Simulation summary

## C14H12Cl2N2O2Os (C2/c)
r²SCAN+rVV10 results
effective hole mass 15° away from the [10−1] direction: 35 mₑ
effective hole mass 24° away from the [101] direction: 48 mₑ

## Y5PtAg4 (#123)
r²SCAN results
atomic volume: 23.3 A^3/atom

## BiPdTe (#31)
r²SCAN+rVV10 results
g(E_F): 0.52 per eV per atom

## Sm2Zn17 (R-3m)
r²SCAN results
elastic stiffness constant C11: 180 GPa
elastic stiffness constant C12: 57.4 GPa
elastic stiffness constant C13: 44.6 GPa
elastic stiffness constant C33: 192 GPa
elastic stiffness constant C44: 62.0 GPa
elastic stiffness constant C14: -2.5 GPa

## KCd2P3O10 (#11)
r²SCAN shifted to the HSE06 gap results
long-wavelength refractive index: 1.65
ε_∞: 2.72
refractive index at 589 nm: 1.66
long-wavelength Δn: 0.013
Δn(589 nm): 0.014
Abbe's number: 70

## Sr2Ni3PtSn4 (#115)
r²SCAN results
CIE L*: 77
CIELAB a* (+ red, − green): 2
CIELAB b*: 9
metric chroma C*_ab: 9

## Y6Rh5Cu (Cmmm)
r²SCAN results
d_NN(Y–Rh): 2.94 Å
d_NN(Y–Cu): 2.97 Å

## Ho2RhSi3 (#194)
r²SCAN results
CIE L*: 76
CIELAB a* (+ red, − green): 1
CIELAB b*: 4
metric chroma C*_ab: 4

## Fe4Ni4Rh5 (#87)
r²SCAN results
average Bader volume of Fe: 10.4 Å3
average Bader volume of Ni: 11.3 Å3
average Bader volume of Rh: 15.2 Å3

## AgSb2Te3 (#71)
r²SCAN+rVV10 results
Ag-4d N(E_F) per eV per Ag atom: 0.026
Sb-5s N(E_F) per eV per Sb atom: 0.026
Sb-5p N(E_F) per eV per Sb atom: 0.69
Te-5s N(E_F) per eV per Te atom: 0.041
Te-5p N(E_F) per eV per Te atom: 0.21

## SrCaLaBiO6 (Pc)
r²SCAN shifted to the HSE06 gap results
principal refractive index at 589 nm (axis inclined 47° to c): 2.03
n (E ∥ b, λ = 589 nm): 2.05
index of refraction at 589 nm along a principal axis tilted 13° from a: 2.06

## Ca6Te5Se (#12)
r²SCAN+rVV10 results
elastic stiffness constant C44: 35.5 GPa
elastic stiffness constant C55: 35.6 GPa
elastic stiffness constant C66: 28.7 GPa
elastic stiffness constant C15: -9.6 GPa
elastic stiffness constant C25: 9.5 GPa
elastic stiffness constant C35: 0.0 GPa

## SnNbTe2 (#187)
r²SCAN+rVV10 results
d_NN(Nb–Te): 2.77 Å
d_NN(Sn–Te): 3.13 Å

## LaFe9Ge4 (#140)
r²SCAN results
net magnetic moment μ: 1.71 Bohr magnetons per atom

## BaPd2Zn5 (Immm)
r²SCAN results
average Bader volume of Ba: 26.1 Å3
average Bader volume of Pd: 21.7 Å3
average Bader volume of Zn: 17.1 Å3

## BaSnVF6 (#1)
HSE06 results
calculated E_g (direct): 3.04 eV
bandgap calculated with spin–orbit coupling (SOC): 2.98 eV

## Ag2BiF6 (#31)
r²SCAN results
density of states at the Fermi level with spin-orbit coupling: 0.25 per eV per atom

## C8H5NO2 (#2)
r²SCAN+rVV10 results
elastic stiffness constant C44: 10.2 GPa
elastic stiffness constant C55: 10.2 GPa
elastic stiffness constant C66: 4.8 GPa
elastic stiffness constant C14: -2.4 GPa
elastic stiffness constant C15: -1.2 GPa
elastic stiffness constant C16: 1.3 GPa

## C13H10CuN2O4 (#4)
r²SCAN+rVV10 results
calculated E_g (direct): 1.57 eV

## C17H15NS (P21)
r²SCAN results
r²SCAN bandgap excluding SOC: 2.69 eV

## NiAs-type MgSe (#194)
r²SCAN results
hull distance: 24 meV per atom
energy of cohesion: 3.57 eV per atom
theoretical density: 4.17 g/cc
measured: MgSe (phase not stated): cohesive energy = 662 kJ/mol (heats of formation); MgSe (rock salt, Fm-3m): density = 4.21 g/cm³

## Mn3Fe5 (#25)
r²SCAN results
ΔE_f: 0.06 eV per atom

## Y2Ru2Si (#15)
r²SCAN results
elastic shear modulus: 28.2 GPa
E-modulus: 78.5 GPa
Poisson's ratio ν: 0.39
theoretical density: 6.91 g/cc
bulk modulus −V(∂P/∂V): 119 GPa
universal anisotropy index A^U: 2.9

## Ca3Pb(CO3)4 (R32)
HSE06 results
calculated E_g (direct): 5.91 eV
bandgap calculated with spin–orbit coupling (SOC): 4.93 eV
calculated smallest same-k valence-to-conduction gap with SOC: 4.93 eV